Calculated properties

1. the gas-phase dissociation MoCp(CO)2⁻ → Mo(CO)2 + Cp⁻: ωB97M-V//ωB97X-D3(BJ) (remark: not checked against measurements; a ground state's spin is unsure) dissociation energy at 0 K 4.15 eV
2. clean Si(001)-(2×1) surface, band of the antisymmetric Si-H stretch of SiH2 bonded to C and Ge (one mode per cell) at the reacting site after the step SiH3CH3(g) → SiH2CH3* + H* (at neighbouring atoms of two dimers in one row (bare Ge and bare Ge)), supercell cross-section 2.4 nm²: r2SCAN+rVV10 (remark: the product may have lower forms) harmonic wavenumber 2215 cm-1, anharmonic wavenumber (Morse estimate) 2137 cm-1, harmonic wavenumber with D in place of H 1600 cm-1